Computed values

crystal  symmetry  case  theory  result
rhombohedral EuSrSeTe  R3m  -3% axial strain in the [0001] direction  MACE-MPA-0 (machine-learned potential)  elastic strain energy 4.522 meV per atom; stress along the uniaxial loading direction (positive for tension) -1.400 GPa
Mg2PbZnTe4  R3m  -  DFT (LDA)  hole effective mass mh* harmonically averaged over directions 0.816 mₑ